Computed values

With r2SCAN on HSE06 geometries, we obtain for C on O's site next to Sn on Hf's site in monoclinic HfO2 [P21/c] (charge -1, spin 1/2, on the O site with 4 Hf at a mean 2.20 Å, about C1 symmetry, nucleus: Hf with 6 O at 2.05 to 2.28 Å and 1 C at 2.31 Å, 2.31 Å from the atom with the most spin) (remark: this charge is never the stable one; the isotropic part lacks core polarization) an isotropic ¹⁷⁷Hf hyperfine coupling a of 102 MHz and an axial ¹⁷⁷Hf hyperfine coupling b (A∥ = a + 2b) of 14.5 MHz.